Computed values

## Hf3O8Zr (space group P1)
r2SCAN results
field gradient Vzz (Zr): -4.38 ×10²¹ V/m²
field gradient's asymmetry (Zr): 0.97
quadrupole coupling size (Zr): 18.7 MHz
highest NQR line (Zr): 4.96 MHz

## C18H28CoN14O2S2 (space group P-1)
r²SCAN+rVV10 results
hole mass (at 13° from [1−10]): 6.5 m_e

## F6RuTl (space group R-3m)
r2SCAN results
electron density of states mass: 23 m_e
effective density of conduction states at 300 K: 2.8e+21 per cm³
distance to the next conduction band of its spin: 0.00 eV
hole mass: 2.1 m_e
hole density of states mass: 2.1 m_e
effective density of valence states at 300 K: 7.5e+19 per cm³

## Pb3O(BO3)F (space group Pbcm)
r²SCAN+rVV10 results
electrons per atom (filled shells, O 2p): 4.9
band centre from the valence band top (filled shells, O 2p): -3.02 eV
electrons per atom (filled shells, F 2p): 5.6
band centre from the valence band top (filled shells, F 2p): -3.27 eV

## Ac2K3Te6Y (space group C2/m)
r²SCAN+rVV10 results
calculated least direct gap with spin-orbit coupling: 2.23 eV

## C4TaTi2V (space group P2/m)
r2SCAN results
calculated band gap: 0.00 eV

## Ge2InPd7 (space group I4/mmm)
r2SCAN results
remark: metallic, and in good metals electrons carry most of the heat
bulk over shear modulus: 3.24
longitudinal sound speed: 4.65 km/s
transverse sound speed: 2.17 km/s
mean sound speed: 2.45 km/s
Debye temperature: 288 K
minimum lattice thermal conductivity: 0.78 W/(m K)

## Cr2Te4Tl (space group R-3m)
r²SCAN+rVV10 results
net moment: 0.00 μB per atom